rev-vdW-DF2 run on H* on Si-terminated NiSi₂(111) with Cl preadsorbed at a coverage of 7.8 nm⁻², 1.15 nm² of surface per periodic cell finished: closest H(ads)–Ni(surf) contact = 1.54 Å, closest H(ads)–Si(surf) contact = 1.76 Å